Simulation summary

With HSE06 hybrid DFT, we obtain for the (110) facet of Rb$_{2}$TiBr$_{4}$I$_{2}$ (C2/m) (12.4 Å thick film) a mean NN distance of 2.801 Å, a film thickness measured between the outermost atomic centers of 10.06 Å and a closest atom–atom distance of 2.480 Å.